When Pt₃SSe₅ in Cm, no. 8 is calculated with DFT (LDA), the DOS near E_F (about ±0.4 eV) is 0.229 states/eV per atom.